Simulation summary

Compound & Space group & System & Functional & Remark & Result \\
\hline
amorphous In-Ga-Zn-O (In:Ga:Zn = 2:1:3) & - & O atom (bonded to 4 In; 2.80 Å from the defect) at interstitial H (charge +1; as a hydroxyl; nearest metals Zn at 2.4 Å, In at 2.7 Å, In at 2.7 Å, Zn at 2.9 Å and Zn at 3.0 Å) & HSE06 on r2SCAN geometries & such values missed their lab check; a learned potential made the glass; the sign means little, as η is near 1 & quadrupole coupling C_Q of ¹⁷O -3.62 MHz \\
Ge$_4$SeS$_3$ & P$\bar{1}$, #2 & Ga on the Ge site, chemically ordered alloy, 2i site, 3 S neighbors, mean bond length 2.44 Å & HSE & not checked against measurements & highest stable charge 1 e; lowest stable charge -1 e \\
diamond cubic Si & - & defect pair of a substitutional Ga atom and a substitutional Au atom, charge -1, spin 1/2, about Cs symmetry, nucleus: Au with 3 Si at 2.36 to 2.39 Å and 1 Ga at 2.65 Å, part of the defect, 2.39 Å from the atom with the most spin & PBEsol on HSE06 geometries & - & net spin on the atom (in its Voronoi cell) 0.152 electrons \\
a free-standing (-111) film of 6 cation layers cut from monoclinic (P21/c) HfO2 & - & with 2 H2O taken up on each face, doped with 2 Gd for Hf and 1 O vacancy per 44 Å² cell, dopants in the second cation layer & r2SCAN+rVV10 & not checked against measurements & mean effective coordination number of Gd 6.95; mean bond length of Gd 2.321 Å; mean Bader charge of Gd 2.12 e; shortest distance from Gd to Gd 3.67 Å; shortest distance from Gd to O vacancy 3.43 Å; mean change in the bond vectors far from the dopants 0.05 Å \\
polar orthorhombic HfO$_2$ & Pca2$_1$, #29 & defect pair of Mg on the Hf site and C on the O site, charge +1, at a 3-fold site of O, C1 symmetry, local vibrational mode: the 2nd highest of 2, an asymmetric O-C-O stretch & PBEsol at r2SCAN's lattice & its lab check passed, but had no case like this & harmonic wavenumber 923 cm-1 \\
gas-phase ion-pair formation e⁻ + Ti(NMe2) → Ti⁻ + NMe2⁺ (rearranged) + e⁻ & - & - & ωB97M-V//ωB97X-D3(BJ) & not checked against measurements; a ground state's spin is unsure & thermochemical threshold energy at 0 K 8.38 eV \\
amorphous In-Ga-Zn-O (In:Ga:Zn = 5:1:6) & - & O atom (of those within 4 Å) whose 1s level changes most at an O vacancy (charge 0) & LAK on r2SCAN geometries & such values missed their lab check; a learned potential made the glass; some sites may ionize in a larger cell; some sites include a lasting rearrangement of the glass & size of the quadrupole coupling C_Q of ¹⁷O (mean over 26 sites) 2.77 MHz; size of the quadrupole coupling C_Q of ¹⁷O (lowest of 26 sites) 0.77 MHz; size of the quadrupole coupling C_Q of ¹⁷O (highest of 26 sites) 5.68 MHz; scatter (1σ) of the size of the quadrupole coupling C_Q of ¹⁷O (over 26 sites) 1.22 MHz; size of the quadrupole coupling C_Q of ¹⁷O (mean over the 3 sites where it's bonded to 1 Ga and 3 Zn) 1.95 MHz; size of the quadrupole coupling C_Q of ¹⁷O (mean over the 3 sites where it's bonded to 2 In, 1 Ga and 1 Zn) 2.23 MHz \\
an O vacancy holding one H in amorphous In-Si oxide (In:Si = 5:1) & - & - & HISS & a learned potential made the glass; not checked against measurements; leaves out levels buried in the valence band; some of its traps are shallow in r2SCAN, and may ionise in a larger cell & standard deviation over sites of the filled Kohn-Sham defect level (charge -1) 0.38 eV \\
amorphous In-Ga mixed oxide with a molar In-to-Ga ratio of 1:2 & - & Ga atom (bonded to 5 O at 1.91 to 2.03 Å), quenched structure 4, no defects & LAK on r2SCAN geometries & such values missed their lab check; a learned potential made the glass & quadrupole coupling C_Q of ⁷¹Ga -13.8 MHz \\
F-covered Pd(111) at a coverage of 15.3 F atoms/nm², starting from the clean surface & - & reaction HF(g) → F(surface) + 1/2 H2(g), 0.79 nm² slab cell & RPBE//r2SCAN+rVV10 & r2SCAN+rVV10 missed its lab check; a rebuilt layer, which a real surface needn't reach; its electronic state is in doubt; r2SCAN+rVV10's magnetism here may be an artefact & mean reaction energy (from zero up to this coverage) 1.02 eV \\
F_i in a-In-Ga-Zn-O (In:Ga:Zn = 5:1:3) & - & mean of the values at the individual sites & HSE06 (relaxed in HSE06) & a learned potential made the glass; not checked against measurements; a lower hop is often missed; one hop doesn't show how mobile it is & lowest single-hop barrier (charge -1, F moves to another place) 0.97 eV \\
Co on Ru(0001)-supported pseudomorphic bilayer Pt (one adatom) & - & - & r2SCAN+rVV10 & the added element's arrangement is assumed & energy in the hcp hollow less that in the fcc hollow 0.013 eV \\
fluorinated rutile SnO$_2$(110) (9.3 F/nm²) & - & ligand transfer F* + Hacac → acac* + HF, which hands acac to a top Sn atom (originally bonded to 5 O and 1 F), 1.29 nm² slab cell & rev-vdW-DF2//r2SCAN+rVV10 & not checked against measurements; sensitive to the slab's thickness & reaction energy (from the separated reactants to the separated products, in the surface's lowest form found) 0.17 eV \\
1st TS for Si-Ge cleavage with OH⁻(aq) as the etching species and the Si(OH)F$_2$-GeH$_3$ cluster standing in for SiGe & - & 3 further explicit waters, etchant at 1 mol/L, associative path; at this point: Si-O forms and 2 H transfers & B3LYP-D4/C-PCM & - & Si-Ge distance (bond to the leaving group) 2.374 Å; magnitude of the imaginary frequency 587 cm-1; Si-O distance (forming bond) 2.327 Å; angle between the forming bond and the bond to the leaving group 81 degrees \\
wurtzite GaN & P6$_3$mc, #186 & defect pair of B on the Ga site and As on the N site, charge 0, Cs symmetry, local vibrational mode: the 3rd highest of 5, in a phonon gap & HSE06 at r2SCAN's lattice & its lab check passed, but had no case like this & harmonic wavenumber 448 cm-1 \\
fluorinated (010)-oriented beta-phase Ga$_2$O$_3$, fluorine areal density 11.6×10¹⁴ cm⁻² & - & ligand transfer F* + AlCl(CH3)2 → Cl* + AlF(CH3)2, which hands Cl to a top Ga atom (originally bonded to 3 F and 2 O), 1.37 nm² slab cell & rev-vdW-DF2//r2SCAN+rVV10 & r2SCAN+rVV10 missed its lab check on barriers; a higher saddle may lie on the way; a lower path may exist; the surface is metastable, as it has a lower form & activation barrier (from the adsorbed state) 0.39 eV; transition-state energy (relative to the separated reactants) -1.60 eV; reverse barrier (from the adsorbed products) 0.30 eV \\
fluorinated w-ZnO(10$\bar{1}$0) (11.9 F/nm²) & - & ligand transfer F* + Al(CH3)3 → CH3* + AlF(CH3)2, which hands CH3 to a top Zn atom (originally bonded to 4 F and 1 O; already with 1 CH3 in place of as many F; already 4.5 Å from its original site), 1.34 nm² slab cell & RPBE//r2SCAN+rVV10 & r2SCAN+rVV10 missed its lab check on barriers; a higher saddle may lie on the way; a lower path may exist; a more strongly bound state lies off this path; the barrier may be largely the molecule's release from another site; the surface is metastable, as it has a lower form & overall barrier (largest rise from any state to a later one, desorption included) 1.01 eV \\
a C dangling bond (backed by three Si) with added F near the interface of SiO2 on the polar faces of 4H-SiC (model 3) & - & 0.9 Å into the 4H-SiC from interface 2, the C face, (000-1), of 4H-SiC against SiO2 & HSE & one site in one model; the site was built around H, so may be tight; a lower structure may be missing; not checked against measurements & binding energy (positive if bound) relative to a free F atom (charge 0 before and after) 3.56 eV; binding energy (positive if bound) relative to a free F atom (Fermi level at the VBM of 4H-SiC) 3.56 eV; binding energy (positive if bound) relative to a free F atom (Fermi level at mid-gap of 4H-SiC) 3.56 eV; binding energy (positive if bound) relative to a free F atom (Fermi level at the CBM of 4H-SiC) 2.22 eV \\
aqueous cleavage of the Ge-Ge bond of Ge(OH)-Ge at a corner of a ten-atom cage cut from germanium and capped with H, as on a (111) face (a cluster model of germanium) by water & - & 3 additional explicit water molecules, pure water, associative mechanism & ωB97M-V/SMD//B3LYP-D4 & this method missed its lab check; ωB97M-V's barriers for Ge and SiGe are far above those from measured etch rates & gas-phase electronic part of the Gibbs energy barrier at 25 °C 103.1 kJ/mol; continuum solvation part of the Gibbs energy barrier at 25 °C -10.3 kJ/mol; zero-point part of the Gibbs energy barrier at 25 °C 0.5 kJ/mol; thermal enthalpy part of the Gibbs energy barrier at 25 °C -0.6 kJ/mol; entropic (-TΔS) part of the Gibbs energy barrier at 25 °C 46.8 kJ/mol \\
surface step Rh(acac)3* → Rh(acac)2* + acac* on a slab of Rh(111) carrying 3.8 preadsorbed CO per nm² & - & 1.57 nm² cell, acac: acetylacetonate & rev-vdW-DF2 & this method missed its lab check on clean surfaces' barriers; DFT didn't follow the whole path; the clean surface's value is doubtful & energy of the transition state less that on the clean surface, both relative to the gas -0.12 eV \\
N$_2$H$_4$(a) → NH$_2$NH(a) + H(a) on the Mo(110) surface with a preadsorbed iodine density of 6.2 atoms/nm² & - & slab cell with a surface area of 1.12 nm² & rev-vdW-DF2 & not checked against measurements & reaction energy (each species adsorbed separately) -0.99 eV \\
an extra Nb atom in amorphous Pd80Si20 & - & relaxed from the largest voids, mean over sites & RPBE on r2SCAN geometries & the same calculation in r2SCAN missed its lab check; a learned potential made the glass; other atoms move most in some hops; single hops understate the barrier to diffusion & barrier of the easiest single hop 0.86 eV \\
Mg_Hf defect near the interface between amorphous HfO$_2$ and the amorphous InGaZn$_4$O$_7$ beneath it & - & d = 0.7 Å from interface 1 into a-HfO$_2$, local coordination 5 × O & r²SCAN & one site in one model; involves a charge at which the stack's own anions bond to each other; the same calculation in HSE06 missed its lab check & effective correlation energy U (charge 0) 0.32 eV \\
otherwise clean GaAs(001)-β2(2×4) & - & reaction SH* → S* + H* (decomposition of an adsorbed fragment; the group's H moves to a surface As atom that is three or more bonds from its site, and its S atom bonds to a surface Ga atom that is two bonds from its site) at a threefold atom at the trench's edge and the dimer atom that it bears (Ga-SH and As-H), 2.55 nm² cell & rev-vdW-DF2//r2SCAN+rVV10 & not checked against measurements & reaction energy 0.71 eV \\